{"compound": "dolomite (CaMgC2O6)", "method": "r2SCAN+U", "net magnetic moment [μB per atom]": 0.00}
{"compound": "Zr4Ga3Ge", "space_group": "Pmm2", "method": "DFT (r2SCAN)", "net magnetic moment [μB per atom]": 0.00}
{"compound": "orthorhombic Pd4Lu5Si6", "space_group": "#71", "method": "DFT (r2SCAN)", "net magnetic moment [μB per atom]": 0.00}
{"compound": "trigonal RuBaTeO6", "space_group": "#149", "method": "DFT (r2SCAN)", "remark": "the magnetic order is undecided", "net magnetic moment [μB per atom]": 0.00}
{"compound": "monoclinic Tl2Ti4NO24P5", "space_group": "#5", "method": "hybrid DFT (HSE06)", "net magnetic moment [μB per atom]": 0.00}
{"compound": "monoclinic Sc2CaTe4", "space_group": "#10", "method": "r2SCAN+rVV10", "net magnetic moment [μB per atom]": 0.00}
{"compound": "CaNb31N32", "space_group": "Pm-3m", "method": "DFT (r2SCAN)", "net magnetic moment [μB per atom]": 0.00}
{"compound": "tetragonal ZnCeGeO", "space_group": "#129", "method": "DFT (r2SCAN)", "net magnetic moment [μB per atom]": 0.00}
{"compound": "orthorhombic SnAu2SrS4", "space_group": "#20", "method": "DFT (r2SCAN)", "net magnetic moment [μB per atom]": 0.00}
{"compound": "triclinic CuBiS", "space_group": "#1", "method": "DFT (r2SCAN)", "net magnetic moment [μB per atom]": 0.00}
{"compound": "monoclinic KCd11C12N24", "space_group": "#12", "method": "B3LYP", "net magnetic moment [μB per atom]": 0.00}
{"compound": "tetragonal FeCeGe3", "space_group": "#107", "method": "DFT (r2SCAN)", "net magnetic moment [μB per atom]": 0.02}
{"compound": "orthorhombic CuRhSr2", "space_group": "#38", "method": "DFT (r2SCAN)", "net magnetic moment [μB per atom]": 0.00}
{"compound": "monoclinic Al16SbAs15S48", "space_group": "#8", "method": "optB86b-vdW", "net magnetic moment [μB per atom]": 0.00}
{"compound": "chalcopyrite CdGeAs2", "method": "HSE06+D3", "net magnetic moment [μB per atom]": 0.00}
{"compound": "tetragonal ordered Mg0.2Cd0.8Te", "space_group": "#119", "method": "DFT (r2SCAN)", "net magnetic moment [μB per atom]": 0.00}
{"compound": "tetragonal Co2CaSi2", "space_group": "#139", "method": "r2SCAN+rVV10", "net magnetic moment [μB per atom]": 0.00}
{"compound": "orthorhombic SrNaSb", "space_group": "#62", "method": "DFT (r2SCAN)", "net magnetic moment [μB per atom]": 0.00}
{"compound": "monoclinic Sc3MnZn4Ag8F28", "space_group": "#6", "method": "r2SCANh", "remark": "the magnetic order is undecided", "net magnetic moment [μB per atom]": 0.09}
{"compound": "tetragonal ThGeO4", "space_group": "#88", "method": "hybrid DFT (HSE06)", "net magnetic moment [μB per atom]": 0.00}
{"compound": "Ca2CuGa", "space_group": "P21/m", "method": "DFT-PBEsol", "net magnetic moment [μB per atom]": 0.00}
{"compound": "hexagonal GaMgY", "space_group": "#189", "method": "r2SCAN+rVV10", "net magnetic moment [μB per atom]": 0.00}
{"compound": "tetragonal CoHoC", "space_group": "#131", "method": "DFT (r2SCAN)", "remark": "4f moments left out", "net magnetic moment [μB per atom]": 0.00}
{"compound": "LaNi4Pt", "space_group": "Cmmm", "method": "r2SCAN+rVV10", "net magnetic moment [μB per atom]": 0.29}
{"compound": "tetragonal Sn3IrS", "space_group": "#129", "method": "r2SCAN+rVV10", "net magnetic moment [μB per atom]": 0.00}
{"compound": "monoclinic Zr2HfN2", "space_group": "#12", "method": "DFT (r2SCAN)", "net magnetic moment [μB per atom]": 0.00}
{"compound": "Na2MnCr2O6", "space_group": "C2/m", "method": "r2SCAN+U", "remark": "the magnetic order is undecided", "net magnetic moment [μB per atom]": 0.27}
{"compound": "orthorhombic SnCaBa4Si8B4O28", "space_group": "#42", "method": "PBE0", "net magnetic moment [μB per atom]": 0.00}
{"compound": "CaLaN4", "space_group": "P4/mmm", "method": "r2SCAN+rVV10", "net magnetic moment [μB per atom]": 0.00}
{"compound": "HgZn3S4", "space_group": "Pmn21", "method": "r2SCAN+rVV10", "net magnetic moment [μB per atom]": 0.00}
{"compound": "triclinic HfIn16Sc15S48", "space_group": "#1", "method": "HSE06+D3", "net magnetic moment [μB per atom]": 0.00}
{"compound": "triclinic Sc2Si2O7", "space_group": "#2", "method": "DFT (r2SCAN)", "net magnetic moment [μB per atom]": 0.00}